crystal & symmetry & method & remark & result \\
\hline
TlAsP2S6 & P21 & LMBJ & doubtful & electron band mass 2.92 m0 \\
Ca1 N2 O8 Ti1 & #147 & PBEsol & without LO-TO splitting & highest phonon wavenumber at q = 0 (without LO–TO splitting) 1124 cm^-1 \\